Computed values

With HSE06, we obtain for the (11-20) surface of NaO in P63/mmc (7.4 Å film) a mean NN distance of 1.885 Å, a z_max − z_min of the slab's atomic positions of 5.985 Å and a shortest interatomic distance of 1.500 Å.

Calculations on the (010) surface of Mo3W2Ta3 in Immm (t_film = 11.2 Å) with r²SCAN+SOC (remark: doubtful: it includes the strain energy of another functional's geometry) yield a surface energy γ of 3.1 J/m².

With r2SCAN, we obtain for InAuHf in P-6m2 (remark: doubtful) a density of electronic states g(E) within roughly 0.4 eV on either side of the Fermi level of 0.441 states/eV per atom.

With r²SCAN+rVV10, we obtain for the (110) surface of ZnNiHfMg in F-43m (t_film = 8.9 Å) an E_vac − E_F of 4.1 eV.

With LDA, we obtain for Nb_Zn in ilmenite zinc tin trioxide (site fraction 1/8) (remark: doubtful: it includes the strain energy of another functional's geometry) a substitution energy E_sub of -0.1 eV.

Calculations on Ga4Zn3AuY2 in P-4m2 with HSE06 yield a density of electronic states g(E) within roughly 0.4 eV on either side of the Fermi level of 0.269 states/eV per atom.

Calculations on Al4Ba7Ge9 in Fmm2 with PBEsol yield a density of electronic states g(E) within roughly 0.4 eV on either side of the Fermi level of 0.350 states/eV per atom.

With optPBE-vdW, we obtain for neutral Va_Au in SnGaAuZr in Pmmm (32-atom host supercell) a density of electronic states g(E) within roughly 0.4 eV on either side of the Fermi level of 0.455 states/eV per atom.

Calculations on neutral Ni_Au (next to 8 Au and 4 Ni) in Au2NiMo in P4mm (32-atom host supercell, chemical potentials taken from the elemental phases) with PBEsol yield an energy of formation of 0.2 eV.

Calculations on neutral Va_Cu in MnCu2SiSe4 in I-42m (32-atom host supercell, chemical potentials taken from the elemental phases) with r²SCAN+rVV10 yield an energy of formation of 0.3 eV.

Calculations on P_O in ZnSrC2O6 in R-3 (site fraction 1/24) with r²SCAN+D3(BJ)-ATM yield a net magnetic moment of the simulation cell (spin only) of 1 Bohr magnetons and a highest spin magnetic moment among all atomic sites of 0.254 Bohr magnetons.

Calculations on SrSiAs2 in I-42d with PBEsol+D3(BJ) yield an average electron effective mass of 0.37 m_0.

With TM, we obtain for chromium aluminium carbide in R-3m a density of electronic states g(E) within roughly 0.4 eV on either side of the Fermi level of 0.770 states/eV per atom, a spin polarization near the Fermi level of -21.54 % and a highest spin magnetic moment among all atomic sites of 0.757 Bohr magnetons.

With AM05, we obtain for Li2KSb in Pmmn a cell volume per atom of 28 Å³/atom.

Calculations on Cd substituting for In in Ti2InN in P63/mmc (1 in 8) with PBEsol yield a density of electronic states g(E) within roughly 0.4 eV on either side of the Fermi level of 0.519 states/eV per atom.

Calculations on NiPt2Ag2Fe5 in Pmm2 with HISS (remark: doubtful: it includes the strain energy of another functional's geometry) yield a Fe5Pt4Ni–Fe5Ag4Ni mixing energy (Pmmm endmembers as reference) of -28.83 meV per atom.

With r2SCAN, we obtain for the (110) surface of NiAsO4 in I4_1md (t_film = 13.2 Å) an ionization potential of 7.5 eV.

With HSE06+D3(BJ), we obtain for a sheet of NbAsSe5 in P21/m (2 layers) an E_vac − E_F of 4.8 eV.

With HISS, we obtain for the (110) surface of Au5Ti3 in P4/mmm (t_film = 4.8 Å) (remark: doubtful: it includes the strain energy of another functional's geometry) a surface energy γ of 1.1 J/m².

With r²SCAN+SOC, we obtain for ZnPd2V in P4/mmm a density of electronic states g(E) within roughly 0.4 eV on either side of the Fermi level of 0.648 states/eV per atom.

Calculations on the (110) surface of ZrIrCuAl in F-43m (4.4 Å film) with LDA yield a density of electronic states g(E) within roughly 0.2 eV on either side of the Fermi level of 1.068 states/eV per atom.

With HISS, we obtain for the (100) surface of SnIn2Au6 in C2/m (t_film = 6.5 Å) a computed band-gap energy of 0.0 eV.

With r2SCAN, we obtain for the (110) surface of Ru2AlSi in P4/mmm (6.2 Å film) an E_vac − E_F of 4.8 eV.

With LDA, we obtain for BiSn2Au3 in P2_1/m a density of electronic states g(E) within roughly 0.4 eV on either side of the Fermi level of 0.426 states/eV per atom.